First-principles data

PET-OMat-S (machine-learned potential) gives Ni3Cu4 (R3m) a formation energy from the elements of 0.0 eV/atom.